DFT results

[SG4] In7AsSb6 [I-4m2], neutral As-on-In antisite (site 2 of 4), 28-atom cell, from the pure elements (remark: doubtful: it includes the strain energy of another functional's geometry): formation energy E_f = 1.30 eV
[r2SCAN] Ag5PS4Cl2 [Cm], neutral Ag vacancy (3-fold site), 36-atom cell, chemical potentials of the pure elements: formation energy E_f = 0.96 eV
[LDA] Ga4Al3Sb7 [R3], neutral Al vacancy, 28-atom cell, chemical potentials of the pure elements (remark: doubtful: it includes the strain energy of another functional's geometry): formation energy E_f = 2.60 eV
[LDA] InGa2PAs2 [P3m1], neutral In vacancy (site 1 of 2), 36-atom cell, chemical potentials of the pure elements (remark: doubtful: it includes the strain energy of another functional's geometry): formation energy E_f = 2.31 eV
[MACE-MPA-0 (machine-learned potential)] MgCd2HgS4 [Pm], neutral H interstitial, 32-atom cell, chemical potentials of the pure elements: formation energy E_f = 0.54 eV
[PBEsol+D3(BJ)] Ge3Si2C3 [Fmm2], neutral C-on-Ge antisite (next to 2 Ge and 2 Si), 40-atom cell, from the pure elements (remark: doubtful: it includes the strain energy of another functional's geometry): formation energy E_f = -0.82 eV
[GAM] V7Al [Cmmm], neutral Al vacancy, supercell of 32 atoms, under aluminum-rich conditions (remark: doubtful: it includes the strain energy of another functional's geometry): formation energy E_f = 4.04 eV
[SCAN+rVV10] Y4Au5In [P4/mmm], neutral Y-on-Au antisite (next to 6 Au and 8 Y), 40-atom cell, chemical potentials of the pure elements (remark: doubtful: it includes the strain energy of another functional's geometry): formation energy E_f = 2.87 eV
[LDA] NaAg3HfS4 [P-43m], neutral Na vacancy, 36-atom cell, from the pure elements (remark: doubtful: it includes the strain energy of another functional's geometry): formation energy E_f = 2.89 eV
[PET-MAD-S 1.6 (machine-learned potential)] La2Ir2Pt2P3 [I-4m2], neutral Pt vacancy, 36-atom cell, chemical potentials of the pure elements: formation energy E_f = 1.51 eV
[r2SCAN+rVV10] Ga4AlSb5 [Cm], neutral Sb vacancy (site 4 of 5), 30-atom cell, chemical potentials of the pure elements (remark: doubtful: it includes the strain energy of another functional's geometry): formation energy E_f = 3.19 eV
[HSE06] La2Pt5Zn5 [Pmmm], neutral Pt vacancy (next to 4 Pt and 4 Zn), 24-atom cell, from the pure elements (remark: doubtful: it includes the strain energy of another functional's geometry): formation energy E_f = 1.98 eV
[N12] Hf2Cu3Ga [Fmmm], neutral Hf vacancy (next to 10 Cu, 2 Ga and 2 Hf), 36-atom cell, from the pure elements (remark: doubtful: it includes the strain energy of another functional's geometry): formation energy E_f = 3.02 eV
[HSE06] Mg2Pt4AlSi3 [P-4m2], neutral Al vacancy, 40-atom cell, chemical potentials of the pure elements (remark: doubtful: it includes the strain energy of another functional's geometry): formation energy E_f = 1.64 eV
[HSE06] V5W11 [P4/mmm], neutral W vacancy (site 4 of 4), supercell of 32 atoms, under vanadium-rich conditions (remark: doubtful: it includes the strain energy of another functional's geometry): formation energy E_f = 4.47 eV
[PBEsol] Mn3AlB4 [Pmmm], neutral Al vacancy, 32-atom cell, chemical potentials of the pure elements: formation energy E_f = 2.54 eV
[PBEsol] MgCd2ZnSe4 [Pm], neutral H interstitial, 32-atom cell, chemical potentials of the pure elements: formation energy E_f = 1.66 eV
[r2SCAN] Sr2MgAu3Al4 [P-4m2], neutral Al vacancy (site 2 of 3), 30-atom cell, chemical potentials of the pure elements: formation energy E_f = 1.53 eV
[r2SCAN] Zn2V3MnO8 [C2/m], neutral O vacancy (site 3 of 3), 28-atom cell, chemical potentials of the pure elements (remark: doubtful: the cell isn't fully relaxed): formation energy E_f = 4.87 eV
[r2SCAN+rVV10] TiIrAl3 [Pm-3m], neutral H interstitial, 30-atom cell, chemical potentials of the pure elements (remark: doubtful: it includes the strain energy of another functional's geometry): formation energy E_f = 0.82 eV
[BEEF-vdW] PbOsO3 [I41/amd], neutral Os vacancy, 40-atom cell, chemical potentials of the pure elements (remark: doubtful: it includes the strain energy of another functional's geometry): formation energy E_f = 2.31 eV
[r2SCAN] HfPd9Bi2 [P4/mmm], neutral Bi-on-Pd antisite (site 1 of 4), 24-atom cell, chemical potentials of the pure elements: formation energy E_f = 3.20 eV
[PBEsol] La2Zn4SnGe3 [P-4m2], neutral Sn-on-Ge antisite (4-fold site), 30-atom cell, from the pure elements: formation energy E_f = 0.19 eV
[vdW-DF-cx] Cd2Hg3ZnS6 [P3m1], neutral S vacancy (site 5 of 6), 48-atom cell, from the pure elements (remark: doubtful: it includes the strain energy of another functional's geometry): formation energy E_f = 2.89 eV